Task: estimate the PBEsol+U result for orthorhombic vanadium monotelluride (VTe) in Cmcm (+1% biaxial strain in the (001) plane).
Answer: magnetic moment 0.00 μB/atom

Q: What does r2SCAN+rVV10 give for rhombohedral ordered In0.5Ga0.5S0.5Se0.5 in R3m (+1.6% biaxial strain in the (0001) plane, other dimensions held)?
A: The calculated E_g^dir is 0.871 eV.

Q: What does BEEF-vdW give for triclinic S3V in P-1?
A: The magnetic moment is 0.00 μB/atom.

Q: What does hybrid DFT (HSE06) give for monoclinic molybdenum(IV) telluride (MoTe2) in C2/m?
A: The calculated energy band gap is 0.00 eV.
In experiments on MoTe2 (2H, P63/mmc), the band gap is 1.0 eV.